Within r2SCAN, a neutral Zn vacancy (14-fold site) in Y4Zn3Ga (R-3m) (32-atom cell) is found to have a mean outward shift of the defect site's first shell of neighbours of -0.001 Å and a largest shift of a host atom of 0.105 Å.
Within r2SCAN, a neutral Ti monovacancy (next to 2 C and 3 O) in monoclinic Ti8C4O3 (C2/m, monoclinic) (30-atom host supercell) is found to have a mean outward shift of the defect site's first shell of neighbours of 0.065 Å and a largest shift of a host atom of 0.107 Å.
Within r2SCAN, a neutral Si monovacancy (next to 9 Si, 4 Ti and 1 W) in orthorhombic Ti3WSi8 (C222, orthorhombic) (24-atom host supercell) is found to have a mean outward shift of the defect site's first shell of neighbours of -0.036 Å and a largest shift of a host atom of 0.160 Å.
A neutral Zn-on-V antisite in VZn2Ga (P4/mmm) (32-atom cell) was studied in r2SCAN, where its mean outward shift of the defect site's first shell of neighbours equals 0.020 Å and its largest shift of a host atom equals 0.044 Å.
A neutral Ni monovacancy (next to 4 Fe, 4 Mn and 4 Ni) in tetragonal Mn2Fe3Ni3 (P4mm, tetragonal) (32-atom host supercell) was studied in r2SCAN, where its mean outward shift of the defect site's first shell of neighbours equals 0.001 Å and its largest shift of a host atom equals 0.043 Å.
A neutral Y monovacancy in tetragonal BaYF5 (P4/mmm, tetragonal) (28-atom host supercell) was studied in r2SCAN, where its mean outward shift of the defect site's first shell of neighbours equals 0.256 Å and its largest shift of a host atom equals 0.259 Å.
A neutral Sc vacancy (site 1 of 2) in ScAlN2 (R3m) (32-atom cell) was studied in r2SCAN, where its mean outward shift of the defect site's first shell of neighbours equals 0.199 Å and its largest shift of a host atom equals 0.233 Å.
A neutral Ta-on-V antisite in Ta2VRu5 (Pbam) (32-atom cell) was studied in r2SCAN, where its mean outward shift of the defect site's first shell of neighbours equals 0.054 Å and its largest shift of a host atom equals 0.071 Å.
A neutral Zr monovacancy in cubic ZrCuGa (F-43m, cubic) (48-atom host supercell) was studied in r2SCAN, where its mean outward shift of the defect site's first shell of neighbours equals -0.956 Å and its largest shift of a host atom equals 0.956 Å.
Within r2SCAN, a neutral Zr antisite on the Ge site (next to 6 Hf) in hexagonal HfZrCGe (P-6m2, hexagonal) (32-atom host supercell) is found to have a mean outward shift of the defect site's first shell of neighbours of 0.065 Å and a largest shift of a host atom of 0.082 Å.
Within r2SCAN, a neutral Ca monovacancy (20-fold site) in rhombohedral Ca3Ag2Al7 (R-3m, rhombohedral) (48-atom host supercell) is found to have a mean outward shift of the defect site's first shell of neighbours of -0.032 Å and a largest shift of a host atom of 0.127 Å.
A neutral La antisite on the Mg site (9-fold site) in tetragonal Mg4La3Sc (P4/mmm, tetragonal) (32-atom host supercell) was studied in r2SCAN, where its mean outward shift of the defect site's first shell of neighbours equals 0.090 Å and its largest shift of a host atom equals 0.201 Å.
Within r2SCAN, a neutral Ag monovacancy in hexagonal CaLa2Ag6 (P6/mmm, hexagonal) (27-atom host supercell) is found to have a mean outward shift of the defect site's first shell of neighbours of -0.074 Å and a largest shift of a host atom of 0.075 Å.
Within r2SCAN, a neutral Ga monovacancy (5-fold site) in tetragonal BaGa3Si (I4mm, tetragonal) (45-atom host supercell) is found to have a mean outward shift of the defect site's first shell of neighbours of -0.061 Å and a largest shift of a host atom of 0.099 Å.
Within r2SCAN, a neutral P vacancy in Cr6AlP (Pm-3) (32-atom cell) is found to have a mean outward shift of the defect site's first shell of neighbours of -0.038 Å and a largest shift of a host atom of 0.038 Å.
Within r2SCAN, a neutral Si monovacancy (4-fold site) in rhombohedral Ti2PtNiSi2 (R3m, rhombohedral) (24-atom host supercell) is found to have a mean outward shift of the defect site's first shell of neighbours of 0.052 Å and a largest shift of a host atom of 0.089 Å.
Within r2SCAN, a neutral Cd vacancy in Rb2MgCdF6 (P4/mmm) (40-atom cell) is found to have a mean outward shift of the defect site's first shell of neighbours of 0.124 Å and a largest shift of a host atom of 0.181 Å.
Within r2SCAN, a neutral Sc vacancy (site 1 of 2) in YSc2In3N6 (P4mm) (48-atom cell) is found to have a mean outward shift of the defect site's first shell of neighbours of 0.147 Å and a largest shift of a host atom of 0.177 Å.
Within r²SCAN+D3(BJ), a neutral Ta antisite on the Zr site in trigonal Hf2Zr2TaSe10 (P-3m1, trigonal) (45-atom host supercell) is found to have a mean outward shift of the defect site's first shell of neighbours of -0.066 Å and a largest shift of a host atom of 0.072 Å.
Within r2SCAN, a neutral Cu monovacancy (site 4 of 4) in tetragonal Cu9ZnGa2 (P4/mmm, tetragonal) (48-atom host supercell) is found to have a mean outward shift of the defect site's first shell of neighbours of -0.028 Å and a largest shift of a host atom of 0.067 Å.
A neutral Sb monovacancy (site 3 of 4) in rhombohedral In4AlPSb4 (R3m, rhombohedral) (30-atom host supercell) was studied in r2SCAN, where its mean outward shift of the defect site's first shell of neighbours equals -0.304 Å and its largest shift of a host atom equals 0.558 Å.
A neutral Ti vacancy in LiTiP2O7 (P21) (44-atom cell) was studied in r2SCAN (remark: doubtful: a label or description may not fit the structure that was computed), where its mean outward shift of the defect site's first shell of neighbours equals 0.170 Å.
Within PBEsol, a neutral Cu monovacancy in tetragonal CsCu4Se3 (P4/mmm, tetragonal) (32-atom host supercell) is found to have a mean outward shift of the defect site's first shell of neighbours of -0.058 Å and a largest shift of a host atom of 0.216 Å.
Within r2SCAN, a neutral La monovacancy (next to 10 Pt and 8 Zn) in orthorhombic La2Pt5Zn5 (Pmmm, orthorhombic) (24-atom host supercell) is found to have a mean outward shift of the defect site's first shell of neighbours of -0.020 Å and a largest shift of a host atom of 0.071 Å.
Within r2SCAN, a neutral Ge monovacancy in orthorhombic Ti5Ge2Si (Fmmm, orthorhombic) (32-atom host supercell) is found to have a mean outward shift of the defect site's first shell of neighbours of -0.004 Å and a largest shift of a host atom of 0.116 Å.
Within r2SCAN, a neutral Pd monovacancy (site 3 of 3) in rhombohedral Lu3Pd4 (R-3, rhombohedral) (28-atom host supercell) is found to have a mean outward shift of the defect site's first shell of neighbours of -0.009 Å and a largest shift of a host atom of 0.180 Å.
A neutral F monovacancy in cubic RbNiF3 (Pm-3m, cubic) (30-atom host supercell) was studied in PBEsol, where its mean outward shift of the defect site's first shell of neighbours equals 0.022 Å and its largest shift of a host atom equals 0.084 Å.
Within PBEsol, a neutral Cr monovacancy in tetragonal Li2CrF6 (P4_2/mnm, tetragonal) (36-atom host supercell) (remark: doubtful: the cell, or its vacuum, may be too small for this result) is found to have a mean outward shift of the defect site's first shell of neighbours of 0.359 Å.
A neutral In antisite on the Mg site in tetragonal MgRh2In (P4/mmm, tetragonal) (32-atom host supercell) was studied in r2SCAN, where its mean outward shift of the defect site's first shell of neighbours equals 0.001 Å and its largest shift of a host atom equals 0.039 Å.
Within r2SCAN, a neutral Ga antisite on the P site (next to 4 Ga) in trigonal InGa2Al3P6 (P3m1, trigonal) (48-atom host supercell) is found to have a mean outward shift of the defect site's first shell of neighbours of 0.083 Å and a largest shift of a host atom of 0.095 Å.
A neutral Co vacancy in Rh7Co (Fm-3m) (32-atom cell) was studied in r2SCAN (remark: not the ground state), where its mean outward shift of the defect site's first shell of neighbours equals -0.011 Å and its largest shift of a host atom equals 0.011 Å.
A neutral Te monovacancy (next to 3 W) in trigonal W3MoS6Te2 (P3m1, trigonal) (36-atom host supercell) was studied in r²SCAN+D3(BJ), where its mean outward shift of the defect site's first shell of neighbours equals -0.090 Å and its largest shift of a host atom equals 0.109 Å.